Calculated properties

formula & space group & case & functional & remark & result \\
\hline
orthorhombic Cs2MgZnAg2S4 & C222 & - & WC & - & cell volume per atom 25.7 Å³/atom \\
triclinic La6OsI10 & P-1 & Os(i)^0 defect, 34-atom host supercell, chemical potentials taken from the elemental phases & r2SCAN+D3(BJ)-ATM & doubtful: it includes the strain energy of another functional's geometry & formation energy 2.44 eV \\
tetragonal La3Pd2Si2N3 & I4/mmm & Al(Si) defect, on 1 of 10 sublattice sites & DFT-r2SCAN & - & substitution energy 0.22 eV \\
rock-salt ZrN & Fm-3m & In(Zr) defect, on 1 of 16 sublattice sites & r2SCAN+D3(BJ)-ATM & - & substitution energy 5.04 eV \\
tetragonal NbCo2Al3(110) slab & P4/mmm & 4.0 Å thick layer & MS-PBEl & - & WF 4.37 eV \\
monoclinic Sr2Au2Ge3 & P2_1/m & V(Ge)^0 defect (3-fold site), periodic cell with 28 atoms & DFT-r2SCAN & - & mean radial shift ⟨Δr⟩ of the defect's first neighbours (negative if inward) 0.090 Å; maximum host-atom displacement 0.615 Å \\
orthorhombic Fe5As(010) slab & Cmmm & 11.8 Å thick layer & PBEsol+DMFT & - & largest paramagnetic-state d-shell local moment at long times 2.491 μB; instantaneous d-shell moment (maximum over sites) 2.721 μB \\
cubic MoAl(001) slab & Fd-3m & 9.3 Å thick layer & DFT-HSE06 & doubtful: it includes the strain energy of another functional's geometry & surface energy 2.48 J/m2 \\